[rVV10] C₄H₂N₂Te₄ (#14), at 4.5 GPa: volume per atom = 15.9 Å³/atom
[MACE-MPA-0 (machine-learned potential)] In2Se (P-3m1): shear modulus (VRH average) = 13.29 GPa, Young's modulus (Voigt–Reuss–Hill average) = 33.03 GPa, C11 = 37.73 GPa, C12 = 5.68 GPa, C13 = 16.70 GPa, C33 = 43.20 GPa
[DFT-PBEsol] YF₃ (#59): conduction-band effective mass = 2.48 mₑ
[r2SCAN+rVV10] TiSn2S6 (P-31m): volume per atom = 22.1 Å³/atom
[DFT (LDA)] MnAl (Pm-3m), spins tetrahedral: mean density of states in a window of roughly ±0.4 eV centred on EF = 1.056 states/eV per atom, maximum local spin moment = 1.651 μB, ΔE vs. the calculation with initially parallel spins = 73.43 meV per Mn atom [measured: MnAl (τ, P4/mmm): ordered moment 1.94 μB (for Mn)]
[DFT-r2SCAN] ScTlSe2O8 (P-3m1): conduction-band effective mass = 0.66 mₑ
[PET-OMAD-S (machine-learned potential)] WMg₆ (#225): enthalpy of formation = 0.35 eV per atom
[M08-HX] Ba2Ag2ZnO2Te2 (I4/mmm): theoretical band gap = 3.91 eV
[DFT-PBEsol] Mn₂IrCo₂PdAl₂ (#74): enthalpy of formation = -0.39 eV per atom
[DFT-r2SCAN] TiAl3-type Pd3In (I4/mmm), -3% biaxial strain in the (001) plane, other dimensions held: ⟨dNN⟩ = 2.750 angstrom, minimum distance from Pd to its nearest neighbors = 2.750 angstrom, first-shell Pd bond distance (max.) = 2.830 angstrom
[PET-OMAD-S (machine-learned potential)] TiGeSe (#129): C44 = 67.92 GPa, νH = 0.243, aggregate compressional wave velocity VP = 5.515 km/s, S-wave velocity of the polycrystalline material = 3.212 km/s, Debye temperature from elastic constants = 416.2 K
[PET-OMAD-S (machine-learned potential)] CaAlGe (P-6m2), on the lattice of BaAlGe: lowest q = 0 optical phonon frequency ν_opt (minus sign if imaginary) = -76.72 cm^-1